TiTa5C6 (space group C2/m); DFT (r2SCAN); E$_{form}$: -0.77 eV per atom
Nb$_{24}$ScLa$_7$O$_{72}$ (space group P1); DFT (r2SCAN); E$_{form}$: -3.10 eV per atom
Al$_3$ScN$_4$ (space group Cm); DFT (r2SCAN); E$_{form}$: -1.61 eV per atom
Ti2CdC (space group P63/mmc); DFT (r2SCAN); E$_{form}$: -0.63 eV per atom
GaO (space group Imm2); DFT (r2SCAN); E$_{form}$: -1.73 eV per atom
Ca$_3$UO$_6$ (tricalcium uranate) (space group R$\bar{3}$); hybrid DFT (HSE06); E$_{form}$: -3.30 eV per atom [measured: Ca3UO6 (phase not stated): formation enthalpy = -3305.4 kJ/mol (298.15 K, solution calorimetry)]
Zn$_7$Mg$_{40}$GeN$_{32}$ (space group Imm2); DFT (r2SCAN); E$_{form}$: -0.67 eV per atom
Pb$_7$GeO$_{16}$ (space group Immm); DFT (r2SCAN); E$_{form}$: -1.03 eV per atom
NaTlTi$_4$P$_6$O$_{24}$ (space group R$\bar{3}$); hybrid DFT (HSE06); E$_{form}$: -2.63 eV per atom
YInP$_2$O$_8$ (space group I$\bar{4}$m2); hybrid DFT (HSE06); E$_{form}$: -2.62 eV per atom
CaLa2TiO6 (space group P21/c); hybrid DFT (HSE06); E$_{form}$: -3.41 eV per atom
Sb(N$_3$)$_3$ (antimony(III) azide) (space group R$\bar{3}$); r2SCAN+rVV10; E$_{form}$: 0.56 eV per atom